DFT results

## Sc5AlN6 (C2/m, No. 12), (1 0 0) surface plane, 19.9 Å slab
r2SCAN results
ionisation energy: 3.46 eV

## Fe4Co (I4/mmm, No. 139)
r²SCAN+rVV10 results
magnetization M: 2.45 μB/atom

## Si3CGe2 (I-4m2, No. 119), B dopant on a C site, substitution level 1/5
PBEsol results
density of states N(E) averaged over approximately EF ± 0.4 eV: 0.160 states/eV per atom

## L12 Ni3Fe, Zn dopant on a Fe site, doped with 25% zinc
PW91 results
density of states N(E) averaged over approximately EF ± 0.4 eV: 0.883 states/eV per atom
spin polarization near the Fermi level: -48.74 %
M_tot per cell: 14.83 Bohr magnetons
max. atomic spin moment ms: 2.788 Bohr magnetons

## CdZnSe2 (P3m1, No. 156), (11-20) surface plane, 6.2 Å slab
r²SCAN+D3(BJ)-ATM results
remark: doubtful: it includes the strain energy of another functional's geometry
E_surf: 0.43 J m⁻²

## Ta6CN2 (P-31m, No. 162)
PET-OMat-S (machine-learned potential) results
VRH shear modulus G: 115.7 GPa
Hill-averaged Young's modulus: 304.4 GPa
C11: 407.0 GPa
C12: 202.2 GPa
C13: 207.5 GPa
C33: 434.7 GPa

## Zn2SnGeN4 (Pc, No. 7)
r2SCAN results
length of lattice vector a: 5.339 Å
unit-cell parameter b: 5.659 Å
unit cell dimension c: 8.466 Å
mass per unit volume: 6.319 g cm⁻³
mean NN distance: 1.931 Å
β (conventional cell): 129.0 deg

## SnO2 (P3221, No. 154), neutral O-site vacancy, 27 atoms/cell
LAK results
calculated maximum gap around the Fermi energy: 2.627 eV
calculated energy gap between occupied and unoccupied states: 2.627 eV
experimental value: SnO2 (P42/mnm): band gap = 3.6 eV (n-type)